First-principles data

| Crystal | Symmetry | Theory | Electron effective mass [mₑ] |
|---|---|---|---|
| Cr<sub>2</sub>InKO<sub>8</sub> | R-3 | r²SCAN | 3.00 |